Computed values

[r²SCAN] ordered Mg0.25Cd0.25Zn0.5Te (space group I-42m): calculated largest energy gap near the Fermi level = 1.794 eV, calculated ε(lowest unoccupied) − ε(highest occupied) = 1.794 eV
[r²SCAN] Ti3Pt3GeSi2 (space group Imm2), vanadium dopant on a titanium site (site 1 of 2), 1 out of 12: calculated largest energy gap near the Fermi level = 0.499 eV, calculated ε(lowest unoccupied) − ε(highest occupied) = 0.019 eV
[GGA-PBEsol] Nb4CoIr3Pb4 (space group P-43m): average volume per atom = 19.8 Å3/atom
[GGA-PBEsol] ordered Ba0.5Ca0.5Al2O4 (space group Pm): direction-averaged hole mass mh (harmonic mean) = 2.486 mₑ, median optical transition energy = 11.04 eV, mixing energy relative to CaAl2O4 and BaAl2O4 in the P21/m structure = 34.08 meV/atom
[r²SCAN] wurtzite-kesterite Ag2ZnSiS4, antimony dopant on a silicon site, 1 out of 4: calculated largest energy gap near the Fermi level = 1.083 eV, calculated ε(lowest unoccupied) − ε(highest occupied) = 0.341 eV [measured: undoped Ag2ZnSiS4 (Pc): optical gap 3.28 eV]
[r2SCAN+SOC] BaAg2GaGe (space group P4/nmm), (100) surface, 9.1 Å film: WF = 3.55 eV
[r²SCAN] MoPt2-type WPt2, magnesium dopant on a tungsten site, 1 out of 9: mean density of states in a window of roughly ±0.4 eV centred on EF = 0.493 states/eV per atom
[r²SCAN] Cd4HgZn3Se8 (space group P3m1), S substituting for Se (site 4 of 8), 1 in 24: a = 4.194 angstrom, lattice parameter c = 27.77 angstrom, average of the 4 shortest interatomic distances from the doping site = 2.487 angstrom, relative change in mean atomic volume = -0.546 %
[HSE] K2B2S7 (space group P-1), strontium dopant on a potassium site, 1 out of 8: calculated largest energy gap near the Fermi level = 1.615 eV, calculated ε(lowest unoccupied) − ε(highest occupied) = 1.615 eV, total spin moment per cell = 1 μB, largest on-site spin moment = 0.250 μB
[GGA-PBEsol] Sc12TiIn3 (space group P4/mmm), neutral titanium-on-scandium antisite defect (site 3 of 5), supercell size: 32 atoms: mean density of states in a window of roughly ±0.4 eV centred on EF = 1.416 states/eV per atom
[HSE] CaPd4Al6 (space group P-6m2), neutral palladium-on-aluminum antisite defect (12-fold site), supercell size: 33 atoms, reference: pure elements (remark: doubtful: it includes the strain energy of another functional's geometry): E_form = 0.31 eV
[SevenNet-l3i5 (machine-learned potential)] YNiAs (space group Cmcm): Voigt–Reuss–Hill shear modulus = 42.82 GPa, modulus of elasticity (Hill average) = 113.6 GPa, highest zone-center phonon frequency of the computed cell = 242.3 cm⁻¹, Poisson's ratio (Voigt–Reuss–Hill average) = 0.326, longitudinal sound velocity vl (polycrystalline) = 5.001 km/s, speed of sound (shear waves, polycrystal) = 2.539 km/s
[r²SCAN] NpPd2Si2 (space group I4/mmm), zinc dopant on a silicon site, 1 out of 10 (remark: not the ground state): mean density of states in a window of roughly ±0.4 eV centred on EF = 0.790 states/eV per atom, electron spin polarization in an energy window around EF = 26.20 %, total spin moment per cell = 20.24 μB, largest on-site spin moment = 3.752 μB
[DFT-LDA] ordered W0.5Mo0.5O3 (space group Pm), two-dimensional (2D) nanosheet, 1 layer thick (remark: doubtful): conduction band minimum below the vacuum level = 7.26 eV
[PET-OMat-S (machine-learned potential)] ordered AlAs0.5Sb0.5 (space group P3m1), neutral antimony vacancy defect (site 1 of 2), supercell size: 32 atoms, reference: pure elements: E_form = 2.97 eV
[SevenNet-l3i5 (machine-learned potential)] AlAs, neutral arsenic self-interstitial, 32-atom supercell, Al-rich conditions: E_form = 3.48 eV
[r²SCAN] HfTa2NbN4 (space group P3m1), neutral Hf-on-Nb antisite, 32-atom cell, from the pure elements (remark: doubtful): E_form = -1.17 eV
[GGA-PBEsol] ordered AlP0.125As0.625Sb0.25 (space group Pm), neutral aluminum vacancy defect (site 7 of 8), supercell size: 64 atoms (remark: doubtful: the moment doesn't fit the electron count, so bands are partly filled on this k-mesh): total spin moment per cell = 0.503 μB, largest on-site spin moment = 0.090 μB
[TM] Ta4FeP (space group P4/mcc), Nb substituting for Ta, 1 in 16 (remark: doubtful: it includes the strain energy of another functional's geometry): substitutional energy = 0.01 eV
[N12] Sc3PdCu8 (space group P3m1), neutral scandium vacancy defect (next to 12 Cu, 3 Pd and 1 Sc), supercell size: 36 atoms: mean density of states in a window of roughly ±0.4 eV centred on EF = 0.631 states/eV per atom
[HSE] (010)-oriented Mg6InGa5 surface (space group C2/m), 12.9 Å thick layer: calculated band gap = 0.00 eV
[HISS] HfSnS2Te2 (space group Cm): mean density of states in a window of roughly ±0.4 eV centred on EF = 0.178 states/eV per atom
[HSE03] (001)-oriented ZrTa5Mo6 surface (space group Immm), 13.6 Å thick layer: mean density of states in a window of roughly ±0.2 eV centred on EF = 0.772 states/eV per atom
[BEEF-vdW] Mn5Ga6 (space group Immm): mean density of states in a window of roughly ±0.4 eV centred on EF = 0.699 states/eV per atom, electron spin polarization in an energy window around EF = -39.56 %, largest on-site spin moment = 2.794 μB
[PET-MAD-S 1.6 (machine-learned potential)] InAl2NAs2 (space group Cm): Debye temperature ΘD from the average sound velocity = 385.3 K
[PBEsol+DMFT] Y6Ru8BiSb (space group P2/m): largest local d moment surviving at long times in the paramagnet = 0.082 μB, instantaneous d-shell moment (maximum over sites) = 1.445 μB, quasiparticle mass enhancement = 1.124
[DFT-LDA] ZnSn2Bi (space group R3m), (11-20) surface, 4.4 Å film (remark: doubtful): WF = 4.35 eV
[HSE] enargite-type Cu3SbS4, bismuth dopant on an antimony site, 1 out of 4: mean density of states in a window of roughly ±0.4 eV centred on EF = 0.297 states/eV per atom
[r²SCAN] Nb5Cr4Fe (space group P4/mmm): mean density of states in a window of roughly ±0.2 eV centred on EF = 0.825 states/eV per atom, electron spin polarization in an energy window around EF = -40.95 %, largest on-site spin moment = 1.700 μB
[GGA-PBEsol] TaW2Mo3C3 (space group Cm), neutral carbon vacancy defect (next to 2 Mo, 2 Ta and 2 W), supercell size: 27 atoms: average outward relaxation of the first-neighbor shell around the defect = -0.032 angstrom, largest host-atom relaxation distance = 0.051 angstrom
[r2SCAN+rVV10] BiS2 (space group C2/m), Pb substituting for Bi (site 1 of 2), 1 in 12 (remark: doubtful: it includes the strain energy of another functional's geometry): substitutional energy = 0.25 eV
[AK13] KVS2O8 (space group R-3): largest on-site spin moment = 1.960 μB